Calculated properties

Q: What does r²SCAN+D3(BJ)-ATM give for La6 N2 O2 S3 Se1 (Cm) (remark: doubtful: it includes the strain energy of another functional's geometry)?
A: The ΔE_mix vs. C2/m La3NOS2 and C2/m La3NOSe2 is 9.420 meV/atom.